Calculated properties

When an In atom (bonded to 5 O; 2.84 Å from the defect) at an O vacancy holding two H (charge +2; as one H on metal and a hydroxyl; the missing O was bonded to 3 In and 1 Ga; nearest metals Ga at 1.9 Å, In at 2.3 Å, In at 2.4 Å, In at 2.6 Å and In at 3.5 Å) in amorphous InGaZnO4 of low density (5.53 g/cm³) is calculated with r2SCAN meta-GGA (remark: such values missed their lab check, which had only other elements; a learned potential made the glass; includes a lasting rearrangement of the glass), the ¹¹⁵In quadrupolar coupling constant C_Q is 109 MHz and the EFG asymmetry parameter η is 0.88. When gaseous Mo(CNMe) (name: (methyl isocyanide)molybdenum) is calculated with binary-encounter-Bethe (BEB) theory on Hartree-Fock orbitals with an ωB97M-V threshold (remark: not checked against measurements; Hartree-Fock's electronic state may differ from DFT's; a ground state's spin is unsure), the total electron impact ionisation cross-section at 50 eV is 12.4 Å², the total electron impact ionisation cross-section at 70 eV is 12.8 Å², the total electron impact ionisation cross-section at 100 eV is 12.3 Å², the total electron impact ionisation cross-section at 200 eV is 9.67 Å², the total electron impact ionisation cross-section at 500 eV is 5.67 Å² and the total electron impact ionisation cross-section at 1000 eV is 3.43 Å². When tantalum–silicon divacancy in Ta2Si (ditantalum silicide) (space group I4/mcm) is calculated with DFT (PBEsol) (remark: the same calculation in r2SCAN missed its lab check on diffusion in compounds), the in-plane migration energy E_m (⊥ c) is 1.31 eV, the activation energy for diffusion in the basal plane (formation + migration), stoichiometric crystal at 300 °C is 6.52 eV, the migration barrier along c is 0.66 eV and the c-axis diffusion activation energy Q, E_f + E_m, stoichiometric composition at 300 °C is 5.86 eV. When the reaction N-H* + MoCl5 → N-MoCl4* + HCl at a full inhibitor layer of dichlorodimethylsilane (bound by SiMe2Cl2 + H* → SiC2H6Cl* + HCl; 2.6 per nm²) on amorphous Si3N4 with 4.3 NH2 and 4.3 NH per nm² (1.16 nm² cell) is calculated with rev-vdW-DF2//r2SCAN+rVV10 (remark: not checked against measurements; from a constrained structure, not a true saddle; its edge-sharing tetrahedra may be unusually reactive; one patch of a glass that a learned potential made; the slab has a lower form), the apparent barrier (transition state vs. separated reactants) is 0.44 eV and the shift of the transition-state energy by the inhibitor, inhibited less uninhibited surface, each at its best site is 1.28 eV. We ran ωB97M-V/C-PCM//B3LYP-D4 on the aqueous reaction HF + GeF2(GeH3)2 → GeF3(GeH3) + GeH4 (undissociated molecules at 1 mol/L in pure water, no explicit solvent) (remark: checked against only a few measurements) and found that its change in Gibbs energy on reaction at 25 °C is -40.9 kJ mol⁻¹. When loss of one H atom from adsorbed SiH3N(CH3)2 to the surface, forming SiH2N(CH3)2* and H*, on Si-terminated NbSi2(10-12) is calculated with harmonic transition-state theory on RPBE//rev-vdW-DF2 (remark: it probably has a faster way to split), the decadic logarithm of the forward rate coefficient in s⁻¹ at 200 °C is 12.8, the decadic logarithm of the forward rate coefficient in s⁻¹ at 300 °C is 12.9, the decadic logarithm of the forward rate coefficient in s⁻¹ at 400 °C is 13.0, the log10 of the reverse rate constant in s⁻¹ at 300 °C, per site at unit coverages is 8.2 and the reactive sticking coefficient at 300 °C (log10) is -1.6. When (Mg, Ti)-codoped w-AlN with Mg on 4.17% and Ti on 4.17% of cation sites (stress-free, one quasi-random Al44Mg2Ti2N48 cell) is calculated with r2SCAN+rVV10, the effective coordination number of Al is 4.0, the average bond length of Al is 1.890 Å, the effective coordination number of Mg is 4.0, the average bond length of Mg is 2.035 Å, the effective coordination number of Ti is 4.0 and the average bond length of Ti is 1.919 Å. When the reaction AlMe2(OiPr) → AlC4H10O* + CH3* (AlMe2(OiPr) = isopropoxodimethylaluminium) at a full inhibitor layer of (dimethylamino)trimethylsilane (bound by SiMe3(NMe2) → SiC5H14N* + ½ H2; 2.0 per nm²) on W(110) (clean surface) (1.48 nm² cell, gas at 10 Pa) is calculated with transition-state theory on r2SCAN+rVV10 (remark: not checked against measurements; from a constrained structure, not a true saddle; other bonds change too; the top may be a constrained point on the way into the layer; with estimated vibrations), the log₁₀ of the net reaction rate per surface site (s⁻¹) at 150 °C, side reactions ignored is -6.5, the log₁₀ of the net reaction rate per surface site (s⁻¹) at 250 °C, side reactions ignored is -5.6 and the log₁₀ of the net reaction rate per surface site (s⁻¹) at 350 °C, side reactions ignored is -4.9.